DFT results

HSE06+D3 predicts that orthorhombic Rb₃Li₂ZnAsTe₂ (Pmmn, #59) has a formation energy of -0.97 eV/atom.